Simulation summary

compound  symmetry  case  theory  remark  result  experimental value
Hg<sub>6</sub>Si<sub>2</sub>O<sub>7</sub>  #12  Bi substituting for Si, 1 in 4  PBEsol  doubtful  substitutional energy 7.14 eV  -
Au<sub>5</sub>Ba  #191  neutral C at an interstitial site, 36-atom cell  r2SCAN  -  largest displacement magnitude among host-lattice atoms 0.360 Å  -
hexagonal CdTe (10-10) surface  -  7.9 Å film  PBEsol  -  ionization energy 5.30 eV  CdTe (F-43m): ionisation energy 5.78 eV
Hf<sub>2</sub>S<sub>3</sub>Se  #156  As substituting for S (site 3 of 3), 1 in 12  r2SCAN+D3(BJ)  -  substitutional energy 2.92 eV  -
PbPd<sub>2</sub>Y<sub>2</sub>  #127  -  r2SCAN  -  density of states N(E) averaged over approximately E<sub>F</sub> ± 0.4 eV 0.496 states/eV per atom  -
CdInSrSb<sub>2</sub>  #156  Sn substituting for Sb (next to 1 Cd and 3 In), 8.33% Sn  PBEsol  -  density of states N(E) averaged over approximately E<sub>F</sub> ± 0.4 eV 0.271 states/eV per atom  -
LaGa2  P6/mmm  (11-20) surface, 10.7 Å film  PBEsol  -  WF 3.88 eV  -
Li<sub>2</sub>Na<sub>2</sub>TeSe (11-20) surface  #160  11.8 Å film  PBEsol+D3(BJ)  doubtful: it includes the strain energy of another functional's geometry  specific surface energy 0.48 J/m²  -
ReMo<sub>2</sub>  #69  -  PET-OMat-S (machine-learned potential)  -  volume 15.5 A^3/atom  -
SnPt2S6  P-31m  -  PBE+D3(BJ)  -  volume 20.1 A^3/atom  -
rock-salt NbC  #225  -  r2SCAN  -  unit-cell parameter a 4.481 Å; calculated density 7.745 g/cm³; average nearest-neighbor distance ⟨d<sub>NN</sub>⟩ 2.241 Å; shortest interatomic contact 2.241 Å  a = 4.469 Å (B1 (NaCl), MC_x), density 7.78 g/cm³ (theoretical density)
Mo<sub>2</sub>Nb (100) surface  #69  7.9 Å film  LDA  doubtful: it includes the strain energy of another functional's geometry  specific surface energy 3.54 J/m²  -
Al6PN2As3  P31m  neutral Al-on-As antisite, 36-atom cell, from the pure elements  PET-OMAD-S+D3(BJ) (machine-learned potential)  -  formation enthalpy 2.46 eV  -
ZrPtSi  Pnma  (010) surface, 7.8 Å film  PBEsol  -  WF 4.49 eV  -
AlLa<sub>6</sub>Mg  #123  neutral Mg-site vacancy, 32-atom cell, from the pure elements  PET-OMAD-S (machine-learned potential)  -  formation enthalpy 1.19 eV  -
MoN  #194  -  PBE  -  density of states N(E) averaged over approximately E<sub>F</sub> ± 0.4 eV 0.426 states/eV per atom  -
Al<sub>3</sub>GaP<sub>4</sub>  #1  neutral Ga-on-P antisite (site 2 of 4), 32-atom cell  r2SCAN  -  total spin magnetic moment of the cell 1.999 μ_B; largest local magnetic moment (spin contribution) 0.365 μ_B  -
Ta<sub>4</sub>HfC<sub>5</sub>  #166  N substituting for C (site 1 of 3), 5% N  optB86b-vdW  -  density of states N(E) averaged over approximately E<sub>F</sub> ± 0.4 eV 0.274 states/eV per atom  -
Cu<sub>2</sub>AgNi (010) surface  #11  5.3 Å film  PBE  doubtful: it includes the strain energy of another functional's geometry  specific surface energy 1.64 J/m²  -
CuAl  R-3m  (11-20) surface, 8.2 Å film  r2SCAN  -  specific surface energy 1.32 J/m²  -
Pt₃TeSSe₄  No. 8  substitutional Br impurity at the Se site (BrSe) (site 1 of 4), on 1 of 12 sublattice sites  r2SCAN+rVV10  -  density of states N(E) averaged over approximately E<sub>F</sub> ± 0.4 eV 0.288 states/eV per atom  -
AuSb2  Pa-3  As substituting for Sb, 1 in 16  PBE  -  unit-cell parameter a 6.752 Å; mean dopant–neighbour distance over the 4 closest atoms 2.718 Å; volume change per atom -1.240 %  -
ZnMgO<sub>2</sub>  #31  neutral Zn-on-Mg antisite, 32-atom cell, from the pure elements  PBE+D3(BJ)  doubtful: it includes the strain energy of another functional's geometry  formation enthalpy 2.37 eV  -
ZnRh2O4  Fd-3m  neutral Rh vacancy, 56-atom cell  r2SCAN  -  total spin magnetic moment of the cell 1 μ_B; largest local magnetic moment (spin contribution) 0.087 μ_B  -